DFT results

Calculations on AgBr2 (C2/m) with r2SCAN+D4 yield a formation energy of -0.3 eV per atom.